DFT results

HSE12+SOC run on ZrW2MoN2 (110) in P4mm, 4.3-Å-thick slab finished: electron work function = 3.86 eV
DFT-HSE06 run on SiAs, neutral Si vacancy (site 3 of 3) in a sheet, 36-atom cell, As-rich (remark: doubtful: it includes the strain energy of another functional's geometry) finished: formation energy = 2.14 eV
DFT-PBEsol run on Rh4ZnGe2 in P4/mmm, Li substituting for Zn, 1 in 4 finished: DOS within ~0.4 eV of EF = 0.396 states/eV per atom
DFT-PBEsol run on Ti2WMn3 in P4/mmm finished: a-axis length = 2.946 Å, c lattice constant = 8.854 Å
SOGGA11 run on YbBO3 in R-3c, Al substituting for B, 1 in 8 finished: ΔE_sub = 0.56 eV
r²SCAN+rVV10 run on molybdite (molybdenum(VI) oxide), Ag replacing Mo (AgMo), doped with 12.5% silver finished: a-axis length = 13.76 Å, lattice parameter b = 3.720 Å, c lattice constant = 3.912 Å, doped-site bond distance d_avg, averaged over the 4 nearest neighbours = 1.992 Å, ΔV/V (per-atom volumes) = 1.209 %
r²SCAN+rVV10 run on Co3Ni2O8 (100) in C2/m, 4.4-Å-thick slab finished: DOS within ~0.2 eV of EF = 0.319 states/eV per atom, near-EF spin polarization = -27.50 %, maximum site-projected spin moment = 1.494 μ_B
DFT-r2SCAN run on Ca5ZnIn4 (110) in P4/mmm, 8.0-Å-thick slab finished: shortest interatomic distance d_min = 3.045 Å
vdW-DF2 run on HfVO4 in C2/m, N replacing O (N_O) (site 1 of 4), 1/24 substitution finished: total magnetization of the cell = 5 μ_B, maximum site-projected spin moment = 0.942 μ_B
DFT-HSE06 run on La3AuS6 in P-1 finished: formation enthalpy = -1.79 eV atom⁻¹
DFT (LDA) run on MgNiSn2 (100) in Cmmm, 6.9-Å-thick slab (remark: doubtful) finished: DOS within ~0.2 eV of EF = 0.657 states/eV per atom
WC run on Mg6RhPt in C2/m finished: DOS within ~0.4 eV of EF = 0.348 states/eV per atom
DFT-HSE06 run on CaAg2Si2 in I4/mmm, neutral Ag on the Ca site (AgCa), vs. pure elements, 25 atoms/cell (remark: doubtful: it includes the strain energy of another functional's geometry) finished: formation energy = 3.40 eV
PET-MAD-S 1.6 (machine-learned potential) run on Rh3Ga4 in R-3m, Ir replacing Rh (IrRh) (14-fold site), 1/12 substitution finished: ΔE_sub = 0.62 eV
DFT-PBEsol run on AgCu4Zn5 (110) in P4/mmm, 4.0-Å-thick slab finished: γ_surf = 1.30 J m-2
DFT-PBEsol run on Ti4IrRh (101) in P4/mmm, 11.6-Å-thick slab finished: γ_surf = 2.58 J m-2